Computed values

DFT-r2SCAN predicts that ScGaO3 (No. 33) (remark: without LO-TO splitting) has a highest Γ-point phonon frequency of 783 cm⁻¹.